When the (100) surface of MgNi5 in Cmmm (10.7 Å film) is calculated with DFT (PBEsol), the calculated E_gap is 0.00 eV. We ran HISS on a sheet of PbMn2Br6 in C2/m (2 layers) and found that its calculated E_gap is 4.21 eV. When a two-dimensional crystal of monoclinic ordered W₀.₄Mo₀.₆S₀.₄Se₁.₆ in Cm, No. 8 (layer number N = 1) is calculated with HSE06+D3(BJ) (remark: doubtful: it includes the strain energy of another functional's geometry), the E_f is -0.61 eV atom⁻¹. When Ta substituting for V in VMo2S4 in P-1 (1 in 4) is calculated with DFT (r2SCAN) (remark: doubtful: the cells may differ in a second way, such as a distortion that only some of them made, so their differences needn't come from the stated change), the density of states N(E) averaged over approximately E_F ± 0.4 eV is 0.353 states/eV per atom. When monoclinic V₉Ir in C2/m, No. 12 is calculated with DFT (PBEsol), the density of states N(E) averaged over approximately E_F ± 0.2 eV is 1.152 states/eV per atom. We ran optPBE-vdW on the (010) surface plane of orthorhombic Ca₃Al₂Si₂ in Immm, No. 71 (11.1 Å slab) and found that its work function Φ is 3.61 eV. When a neutral lanthanum vacancy in hexagonal LaYO₃ in P6̄m2, No. 187 (30-atom supercell, referenced to the pure elements) is calculated with DFT (r2SCAN), the energy of formation is 11.28 eV. When CaThBr6 in Pmma is calculated with rVV10, the mean atomic volume is 29.5 Å³ per atom. When triclinic K₃Cd₃OCl₈ in P1, No. 1 (dopants on nearby sites) is calculated with hybrid DFT (HSE06), the calculated gap between the highest occupied and lowest unoccupied levels is 2.065 eV, the total magnetization of the cell is 2 Bohr magnetons and the maximum spin magnetic moment on a single atom is 1.013 Bohr magnetons. When the (100) surface plane of tetragonal Ir₂Pt in I4/mmm, No. 139 (5.5 Å slab) is calculated with HSEsol+SOC, the density of states N(E) averaged over approximately E_F ± 0.2 eV is 0.910 states/eV per atom. When neutral antisite niobium on the molybdenum sublattice in orthorhombic Nb₃WMo₂ in Cmmm, No. 65 (supercell of 24 atoms) is calculated with HSE12, the density of states N(E) averaged over approximately E_F ± 0.4 eV is 0.622 states/eV per atom. When the (010) surface of CrRh5 in Cmmm (22.4 Å film) is calculated with r2SCAN+rVV10, the work function Φ is 5.02 eV. When a substitutional antimony impurity at the lead site (6-fold site) in shandite-type Rh₃Pb₂S₂ (on 1 of 8 sublattice sites) is calculated with DFT (r2SCAN) (remark: doubtful: the average over energy may be far from the value at the Fermi level itself, and can even change the other way), the density of states N(E) averaged over approximately E_F ± 0.4 eV is 0.523 states/eV per atom. We ran DFT (r2SCAN) on a (110)-cut slab of TaNbVW (thickness ~11 Å, Mo replacing the outermost Nb atoms) and found that its density of states N(E) averaged over approximately E_F ± 0.2 eV is 1.089 states/eV per atom. We ran PET-OMat-S (machine-learned potential) on monoclinic LaPdCuSn₂ in P2₁/m, No. 11 and found that its compression modulus is 82 GPa. When the neutral gallium self-interstitial in monoclinic Pt₂GaSi in P2₁/m, No. 11 (32-atom supercell, referenced to the pure elements) is calculated with PET-MAD-S 1.6 (machine-learned potential), the energy of formation is 2.48 eV. When tetragonal NaCuC₂ in P4/mmm, No. 123 is calculated with DFT (r2SCAN), the calculated E_gap is 1.06 eV. We ran DFT (r2SCAN) on a substitutional sulfur impurity at the gallium site in tetragonal Ga₂Te₅ in I4/m, No. 87 (on 1 of 8 sublattice sites) and found that its lattice constant a is 8.146 Å, its lattice constant c is 6.969 Å, its average bond length at the dopant site (4 nearest neighbors) is 2.837 Å and its ΔV_atom/V_atom is 0.724 %. When the (001) surface of NaSO4 in P-1 (17.3 Å film) is calculated with r2SCAN+D3(BJ), the ionization energy is 7.72 eV. When a neutral Pd vacancy (site 3 of 5) in ZrPd12Bi3 in P4/mmm (32-atom cell) is calculated with SOGGA (remark: doubtful: the average over energy may be far from the value at the Fermi level itself, and can even change the other way), the density of states N(E) averaged over approximately E_F ± 0.4 eV is 0.535 states/eV per atom. When a neutral oxygen vacancy in a sheet of AlOCl (24-atom supercell, referenced to the pure elements) is calculated with DFT (r2SCAN), the energy of formation is 7.02 eV. We ran evGW@r2SCAN on tetragonal ordered Ba₀.₅Sr₀.₅WO₄ in I4̄, No. 82 and found that its calculated E_gap is 7.66 eV. When a substitutional gallium impurity at the gold site (next to 2 Si) in orthorhombic Ba₂Au₃Si in Pmm2, No. 25 (on 1 of 12 sublattice sites) is calculated with r2SCAN+rVV10+SOC, the density of states N(E) averaged over approximately E_F ± 0.4 eV is 0.495 states/eV per atom. We ran r2SCAN-L on neutral antisite aluminum on the rhodium sublattice in hexagonal Ca₂RhAl₃ in P6₃/mmc, No. 194 (36-atom supercell, referenced to the pure elements) (remark: doubtful: it includes the strain energy of another functional's geometry) and found that its energy of formation is 1.25 eV. We ran DFT (PBEsol) on trigonal Rh₃Zn₂Sb in P3̄m1, No. 164 and found that its mean atomic volume is 14.3 Å³ per atom. We ran DFT (LDA) on a neutral Ag vacancy in Ca2Pd3Ag in R-3m (24-atom cell) and found that its density of states N(E) averaged over approximately E_F ± 0.4 eV is 0.447 states/eV per atom. We ran WC on a substitutional molybdenum impurity at the niobium site (site 5 of 7) in orthorhombic Nb₁₃Pd₃ in Amm2, No. 38 (on 1 of 26 sublattice sites) and found that its density of states N(E) averaged over approximately E_F ± 0.4 eV is 0.908 states/eV per atom. We ran r2SCAN+rVV10 on the (110) surface plane of monoclinic V₃Rh₇ in C2/m, No. 12 (14.5 Å slab) and found that its work function Φ is 4.71 eV. When the (112̄0) surface plane of rhombohedral ordered Cd₀.₅Hg₀.₅Se₀.₅Te₀.₅ in R3m, No. 160 (4.5 Å slab) is calculated with DFT (LDA), the ionization energy is 5.51 eV. When the (100) surface of Ge5Si3C2 in Imm2 (5.4 Å film) is calculated with SevenNet-0 (machine-learned potential) (remark: doubtful: the cells may differ in a second way, such as a distortion that only some of them made, so their differences needn't come from the stated change), the γ_surf is 0.72 J/m². When the (110) surface plane of tetragonal CoNi₅ in P4/mmm, No. 123 (5.2 Å slab) is calculated with hybrid DFT (HSE06), the calculated E_gap is 0.00 eV. We ran DFT (PBEsol) on hexagonal VIrGa in P6̄2m, No. 189 and found that its C33 is 405.5 GPa, its C44 is 83.65 GPa, its ν_H is 0.312, its isotropic aggregate V_P is 5.415 km/s, its polycrystalline transverse sound velocity is 2.829 km/s and its Debye temperature from elastic constants is 393.1 K.